{"formula": "elementary step SiH3I* + * → SiH3* + I* on tetragonal WSi2(112) with Si termination", "xc": "rev-vdW-DF2", "remark": "not checked against measurements", "ΔE_rxn (species adsorbed separately) [eV]": -1.31}
{"formula": "decomposition of surface-bound HCOOH to surface-bound HCOO and H on Mo(110) with 5.3 coadsorbed Br atoms per nm²", "case": "supercell area of 1.12 nm²", "xc": "rev-vdW-DF2", "remark": "not checked against measurements; the layer rearranges into a higher form than its reference, and a lower one may exist", "ΔE_rxn (species adsorbed separately) [eV]": -1.08}
{"formula": "OH-functionalized amorphous InGaZnO4 (6.9 groups/nm²)", "case": "reaction O-H* + SiHCl3 → O-SiHCl2* + HCl (first ligand exchange), cell area 1.16 nm²", "xc": "RPBE//r2SCAN+rVV10", "remark": "not checked against measurements; one patch of a glass that a learned potential made", "ΔE_rxn (separated reactants → separated products) [eV]": -0.27, "reaction energy from separated reactants to separated products at the most favorable site found [eV]": -0.11, "relative energy of the adsorbed product state before desorption (separated reactants = 0) [eV]": -0.22, "energy cost of releasing the product molecule from the surface into the gas phase [eV]": -0.05}
{"formula": "methylated amorphous SiO2 as a model for SiOCH, with 2.8 Si–CH3 nm⁻² and 1.4 OH nm⁻²", "case": "reaction EtOH → OEt* + H* (by O-H scission, opening one of the surface's Si-O bonds; EtOH = ethanol), surface cell area 1.45 nm²", "xc": "ωB97M-V//r2SCAN+rVV10 with a CCSD(T) cluster correction", "remark": "not checked against measurements; one patch of a glass that a learned potential made; the slab may have a lower form", "energy of the adsorbed products relative to the separated reactants [eV]": -0.86}
{"formula": "surface reaction MoF(ads) → Mo(ads) + F(ads) on hexagonal MoSi2(10-11) with Si termination", "xc": "RPBE//rev-vdW-DF2", "remark": "this method puts whole depositions too far uphill", "ΔE_rxn (species adsorbed separately) [eV]": 0.76}
{"formula": "reaction Co(tmeda)Cl* → CoCl* + tmeda* on Si-terminated CoSi2(111)", "case": "tmeda: tetramethylethylenediamine", "xc": "optB88-vdW//rev-vdW-DF2", "remark": "this method puts whole depositions too far uphill", "ΔE_rxn (species adsorbed separately) [eV]": -0.21}
{"formula": "otherwise clean 2×1-reconstructed Si(001) under an in-plane strain of +3.0%", "case": "reaction H* + H* → H2(g) (recombinative desorption) at the two atoms of one dimer (Si-H and Si-H), 2.51 nm² supercell", "xc": "rev-vdW-DF2//r2SCAN+rVV10", "remark": "not checked against measurements", "reaction energy to the separated products [eV]": 1.90, "surface reaction energy excluding product desorption [eV]": 1.84, "E_des (product) [eV]": 0.06}
{"formula": "pristine MgO(100) surface", "case": "ligand transfer O* + NbF5 → O-NbF4* + F*, which hands F to a top Mg atom (originally bonded to 5 O), 1.41 nm² supercell", "xc": "rev-vdW-DF2//r2SCAN+rVV10", "remark": "not checked against measurements; other bonds change too", "reaction energy from the separated reactants to the product, at the best site found [eV]": -3.48}
{"formula": "clean Si(001)-(2×1) with a top layer of As", "case": "reaction Bi (adatom) + As (top layer) → Bi (top layer) + As (adatom) (an adatom's exchange into the top layer), 2.36 nm² supercell", "xc": "HSE06-D3(BJ)//r2SCAN+rVV10", "remark": "not checked against measurements", "Δ_rE [eV]": 0.67, "reaction energy to the product at the most stable site found [eV]": 0.57}
{"formula": "the reaction CCCC(CF)O* → CCCC(C)O* + F* on Al-terminated θ-CuAl2(001)", "xc": "rev-vdW-DF2", "remark": "not checked against measurements; the surface itself rearranges", "ΔE_rxn (species adsorbed separately) [eV]": -2.14}
{"formula": "SiCl3(ads) → SiCl2(ads) + Cl(ads) on the Cu(111) surface", "xc": "rev-vdW-DF2", "remark": "not checked against measurements", "ΔE_rxn (species adsorbed separately) [eV]": -0.06}
{"formula": "dissociation of MoO(OH)* into MoO* and OH* on Mo/N-terminated β-Mo2N(001)", "xc": "rev-vdW-DF2", "remark": "this method puts whole depositions too far uphill", "ΔE_rxn (species adsorbed separately) [eV]": 1.34}